Simulation summary

crystal  space group  system  functional  result
ZrO2  P42/nmc  W on Zr's site  HSE06 hybrid DFT  300 K emission peak width (FWHM) for capture of a VBM hole by the +1 charge state 0.74 eV
Al2BiSe4  No. 126  Cl_Se  r2SCAN+rVV10 with HSE06 band edges  300 K emission peak width (FWHM) for capture of a VBM hole by the 0 charge state 0.47 eV
ordered AgGa0.5Al0.5Se2  No. 82  v_Se  r2SCAN+rVV10 with HSE06 band edges  300 K emission peak width (FWHM) for capture of a VBM hole by the -1 charge state 0.28 eV
AuKSe  No. 63  N_Se  r2SCAN+rVV10 with HSE06 band edges  300 K emission peak width (FWHM) for capture of a VBM hole by the -1 charge state 0.29 eV